Computed values

A (0001) slab of hexagonal FeMoN2 (P6_3/mmc, #194) (top layer a half layer of Fe, then N) was studied in r²SCAN, where its mean of the two principal surface stresses (tension positive) equals 0.4 N/m. Ag vacancy in Ag2Al2TeS3 (C2) (in the growth that favours it most) was studied in r2SCAN with HSE06 band edges (remark: further charges may be stable), where its E_form (E_F at midgap) equals 0.19 eV. Within r²SCAN, a (100) slab of tetragonal Cd4BeS5 (I-4, #82) (top layer S, then Cd and Cd, from the bulk band edges) is found to have an E_vac − E_VBM of 7.36 eV. A (11-20) slab of hexagonal LaAgO2 (P6_3/mmc, #194) (top layer LaAgO2, then LaAgO2) was studied in r²SCAN, where its perpendicular relaxation of the outermost silver atoms away from the slab's central plane equals -0.30 Å, its perpendicular relaxation of the outermost lanthanum atoms away from the slab's central plane equals -0.15 Å and its perpendicular relaxation of the outermost oxygen atoms away from the slab's central plane equals -0.21 Å. A native vanadium interstitial in ilmenite-type CuVO3 (R-3, #148) was studied in r2SCAN with HSE06 band edges (remark: further charges may be stable), where its number of unpaired electrons in the +5 charge state equals 0.00, its number of unpaired electrons in the +4 charge state equals 1, its number of unpaired electrons in the +3 charge state equals 2, its number of unpaired electrons in the +2 charge state equals 3, its number of unpaired electrons in the +1 charge state equals 4 and its number of unpaired electrons in the -3 charge state equals 4. Within r2SCAN on a learned potential's paths, V_Mg migration in chalcopyrite MgGeAs2 (ion charge: 2, path: the easiest) is found to have a barrier height for migration of 0.71 eV. Cl on O's site next to S on O's site in wurtzite ZnO (P63mc) was studied in HSE06, where its E_bind (positive means attraction) for Cl_O⁺ + S_O⁰ -> (Cl_O–S_O)⁺ equals -0.04 eV. The point defect Hg_Ga in tetragonal AgHg2GaS4 (I-42m, #121) was studied in HSE06, where its charge-state transition level (+/-) referenced to the VBM equals 0.39 eV and its charge-state transition level (+/-) under the CBM equals 0.80 eV. Within r2SCAN+rVV10, the point defect V_Rh⁰ in 1T-RhTe2 (Rh-rich) is found to have a formation energy without structural relaxation of 2.50 eV and a Δμ_tot of 0.0 μB. A (201) slab of tetragonal W2FeB2 (P4/mbm, #127) (top layer B, then W) was studied in r²SCAN, where its E_surf equals 2.99 J/m2. A (111) slab of orthorhombic Mg2(BO3)F (Pnma, #62) (top layer a half layer of Mg2B2O6, then F, from the bulk band edges) was studied in r²SCAN, where its EA equals 1.41 eV. Within r2SCAN+rVV10 with HSE06 band edges, the point defect Fe_Mg in orthorhombic Sr2MgAs2 (Cmc2_1, #36) (under the most favorable growth conditions for the defect) is found to have an E_form (E_F at midgap) of 0.74 eV. An isolated Si impurity in tetragonal NbAs (I4_1md, #109) was studied in r²SCAN (remark: it replaces As), where its dissolution energy at saturation equals 0.74 eV and its solute-induced volume change equals -1.0 Å³ per solute atom. Within r2SCAN with HSE06 band edges, the point defect S_F in monoclinic SrSc2F8 (C2/m, #12) (4g (0, 0.26, 0), in the defect's most favourable growth limit) (remark: further charges may be stable) is found to have an E_form (E_F at midgap) of 3.42 eV. A (10-14) slab of layered LiRhO2 (top layer LiRhO2, then LiRhO2) was studied in r²SCAN, where its energy of occupied surface states above the valence band maximum equals 0.22 eV, its offset of the empty surface band minimum below the bulk CBM equals 0.58 eV and its mean of the two principal surface stresses (tension positive) equals 1.8 N/m. Within r²SCAN, S_i migration in cubic Y2O3 (Ia-3, #206) (bixbyite, -2 charge state) (remark: In r2SCAN a form with the displaced host atom further from the guest, or the host further rearranged, lies up to 1.1 eV below the lowest compact form) is found to have an energy barrier for three-dimensional migration of 1.69 eV.